DFT results

r²SCAN + SOC predicts that ZrSe2 (R-3m) (remark: The undoped crystal's own electrons and holes change the coefficient by 10 μV/K or more up to 10¹⁹ per cm³ at 600 K and up to 10¹⁹ at 900 K, and the second set's often at heavier doping and lower temperature too. Those values, of which some even have their sign reversed, hang on the gap, and on giving electrons and holes the same relaxation time. r2SCAN usually makes a gap too narrow. HSE06 gives these bands a gap of 0.71 eV) has a Seebeck coefficient at zero doping and 300 K with 1/τ(E) ∝ DOS(E) of 497 uV/K, a Seebeck coefficient at zero doping and 600 K with 1/τ(E) ∝ DOS(E) of 184 uV/K and a Seebeck coefficient at zero doping and 900 K with 1/τ(E) ∝ DOS(E) of 87 uV/K.